ordered Ga0.8Al0.2As0.6Sb0.4 [Imm2], (100) plane strained biaxially by +0.75% / HSE06 hybrid DFT / longest Sb–X distance (X = first-shell neighbor) 2.628 Å / (100) out-of-plane strain -0.390 %
Pb4Sb6S13 [P1], pressurized to 0.5 GPa / r2SCAN+rVV10 / longest Sb–X distance (X = first-shell neighbor) 3.378 Å / ΔV/V -1.382 %